First-principles data

r2SCAN gives the (110) surface of Cu2GaBS4 in I-4 (ending in CuBS2 over S, from the bulk band edges) an ionization potential of 5.52 eV.